1. SrLi2PH (space group Cmcm): r²SCAN+rVV10 calculated lowest direct band-gap energy E_dir 2.048 eV